DFT results

formula & method & remark & result \\
\hline
Ni$_{5}$Au$_{4}$P metallic glass & DFT-r2SCAN & a learned potential made the glass & density 13.35 g/cm³; mean coordination 11.5; mean bond length 2.634 Å; formation energy -0.0453 eV/atom \\
amorphous lanthanum niobium oxide (Nb/(La+Nb) = 0.39) & r2SCAN+rVV10 & a learned potential made the glass & density 5.679 g/cm³; Young's modulus 74.1 GPa; mean coordination of the cations 6.54; mean bond length 2.322 Å; formation energy -3.44 eV/atom \\
a-SiB (density 2.318 g/cm³) & r2SCAN+rVV10 & a learned potential made the glass & Young's modulus 158 GPa; mean coordination 4.82; mean bond length 2.043 Å; formation energy 0.308 eV/atom; pressure -3.0 GPa \\
amorphous N46Si46H8 at 2.984 g/cm³ & r2SCAN with HSE06's shift & a learned potential made the glass; this method failed a lab check: refractive index & refractive index at 633 nm 2.439 \\
amorphous silicon magnesium aluminum oxide (Mg/(Si+Mg+Al) = 0.3, Al/(Si+Mg+Al) = 0.17) & r2SCAN with HSE06's shift & a learned potential made the glass & calculated Tauc gap 6.19 eV; refractive index at 633 nm 1.576 \\
Co-Fe-B-Ta metallic glass (33 at.% Fe, 20 at.% B and 6 at.% Ta, balance Co) & DFT-r2SCAN & a learned potential made the glass & density 8.834 g/cm³; mean coordination 12.4; mean bond length 2.465 Å; formation energy -0.0200 eV/atom \\
a-AlSiON (18.6 at.% Al, 18.6 at.% Si, 57.7 at.% O and 5 at.% N) & r2SCAN with HSE06's shift & a learned potential made the glass & calculated Tauc gap 5.93 eV; refractive index at 633 nm 1.602 \\
a-Se-Sb-S-Ge (23 at.% Sb, 20 at.% S and 17 at.% Ge, balance Se) & r2SCAN+rVV10 & a learned potential made the glass & density 4.439 g/cm³; Young's modulus 19.3 GPa; mean coordination 2.63; mean bond length 2.485 Å; formation energy -0.197 eV/atom \\
amorphous Sb16Te76Se8 & r2SCAN with HSE06's shift & a learned potential made the glass & refractive index at 1550 nm 4.870 \\
amorphous magnesium aluminum yttrium silicon oxide (Al/(Mg+Al+Y+Si) = 0.405, Y/(Mg+Al+Y+Si) = 0.08, Si/(Mg+Al+Y+Si) = 0.065) & a learned potential & - & density 3.116 g/cm³; number density 83.72 atoms/nm³; mean coordination of the cations 4.671 \\
a-Hf-Ti-Zr-O (cation ratio Hf:Ti:Zr = 66:19:15) & DFT-r2SCAN & a learned potential made the glass & static dielectric constant 23.1 \\
a-Si$_{0.444}$N$_{0.556}$:H (10 at.% H, density 2.869 g/cm³) & DFT-r2SCAN & a learned potential made the glass & static dielectric constant 7.52 \\
amorphous silicon boron oxide (B/(Si+B) = 0.41) & r2SCAN with HSE06's shift & a learned potential made the glass & calculated Tauc gap 8.29 eV; refractive index at 633 nm 1.471 \\
a-SiYON (27.9 at.% Si, 12.5 at.% Y, 29.8 at.% O and 29.8 at.% N) & r2SCAN+rVV10 & a learned potential made the glass & density 3.680 g/cm³; Young's modulus 136 GPa; mean coordination of the cations 4.80; mean bond length 1.992 Å; formation energy -2.26 eV/atom \\
Ca-La-Ti metallic glass (32 at.% La and 20 at.% Ti, balance Ca) & DFT-r2SCAN & a learned potential made the glass & density 3.371 g/cm³; mean coordination 12.2; mean bond length 3.686 Å; formation energy 0.191 eV/atom \\
a-Se-Sb-Ge-S (28 at.% Sb, 10 at.% Ge and 10 at.% S, balance Se) & DFT-r2SCAN & a learned potential made the glass & static dielectric constant 18.1 \\
a-S-Sb-Ge (36 at.% Sb and 24 at.% Ge, balance S) & r2SCAN+rVV10 & a learned potential made the glass & density 4.462 g/cm³; Young's modulus 27.5 GPa; mean coordination 2.87; mean bond length 2.533 Å; formation energy -0.0902 eV/atom \\
Fe-Co-B-Ta metallic glass (20 at.% Co, 10 at.% B and 6 at.% Ta, balance Fe) & DFT-r2SCAN & a learned potential made the glass & density 8.622 g/cm³; mean coordination 12.5; mean bond length 2.539 Å; formation energy 0.0573 eV/atom \\
a-Se-Sb-As (33 at.% Sb and 7 at.% As, balance Se) & r2SCAN with HSE06's shift & a learned potential made the glass & refractive index at 1550 nm 3.212 \\
amorphous hafnium zirconium tantalum lanthanum oxide (Zr/(Hf+Zr+Ta+La) = 0.14, Ta/(Hf+Zr+Ta+La) = 0.12, La/(Hf+Zr+Ta+La) = 0.05) & r2SCAN+rVV10 & a learned potential made the glass & density 8.560 g/cm³; Young's modulus 125 GPa; mean coordination of the cations 6.44; mean bond length 2.119 Å; formation energy -3.63 eV/atom \\
amorphous silicon yttrium aluminum boron oxide (Y/(Si+Y+Al+B) = 0.26, Al/(Si+Y+Al+B) = 0.24, B/(Si+Y+Al+B) = 0.07) & r2SCAN with HSE06's shift & a learned potential made the glass & calculated Tauc gap 6.41 eV; refractive index at 633 nm 1.673 \\
amorphous silicon boron calcium lanthanum oxide (B/(Si+B+Ca+La) = 0.3, Ca/(Si+B+Ca+La) = 0.1, La/(Si+B+Ca+La) = 0.08) & r2SCAN with HSE06's shift & a learned potential made the glass & calculated Tauc gap 6.71 eV; refractive index at 633 nm 1.551 \\
a-S-Te-Ge-As (30 at.% Te, 20 at.% Ge and 5 at.% As, balance S) & r2SCAN with HSE06's shift & a learned potential made the glass; this method failed a lab check: Tauc gap, between like materials & calculated Tauc gap 1.02 eV \\
amorphous indium silicon tungsten oxide (Si/(In+Si+W) = 0.28, W/(In+Si+W) = 0.2) & DFT-r2SCAN & a learned potential made the glass & static dielectric constant 11.6 \\
a-Se-Te-Ge (44 at.% Te and 11 at.% Ge, balance Se) & r2SCAN+rVV10 & a learned potential made the glass & density 5.010 g/cm³; Young's modulus 17.2 GPa; mean coordination 2.31; mean bond length 2.564 Å; formation energy 0.000519 eV/atom \\
amorphous Sb56Si13Te31 & r2SCAN+rVV10 & a learned potential made the glass & density 5.612 g/cm³; Young's modulus 25.6 GPa; mean coordination 2.93; mean bond length 2.793 Å; formation energy 0.0854 eV/atom \\
a-SiAlLaON (22.6 at.% Si, 10.9 at.% Al, 8.4 at.% La, 26.8 at.% O and 31.4 at.% N) & r2SCAN with HSE06's shift & a learned potential made the glass & refractive index at 633 nm 1.960 \\
a-Sb-Se-Te (36 at.% Se and 24 at.% Te, balance Sb) & r2SCAN+rVV10 & a learned potential made the glass & density 5.499 g/cm³; Young's modulus 18.2 GPa; mean coordination 2.59; mean bond length 2.750 Å; formation energy -0.112 eV/atom \\
amorphous magnesium silicon aluminum oxide (Si/(Mg+Si+Al) = 0.35, Al/(Mg+Si+Al) = 0.29) & DFT-HSE06 & a learned potential made the glass & calculated gap with tail states 5.35 eV \\
amorphous Bi50Zr40Ta10 oxide & r2SCAN+rVV10 & a learned potential made the glass & density 7.274 g/cm³; Young's modulus 76.7 GPa; mean coordination of the cations 5.74; mean bond length 2.189 Å; formation energy -2.52 eV/atom \\
amorphous Sb41As20Te27S12 & r2SCAN with HSE06's shift & a learned potential made the glass & refractive index at 1550 nm 4.975 \\
amorphous titanium bismuth oxide (Ti$_{0.83}$Bi$_{0.17}$O$_{1.915}$) & r2SCAN with HSE06's shift & a learned potential made the glass & calculated Tauc gap 3.65 eV; refractive index at 633 nm 2.464 \\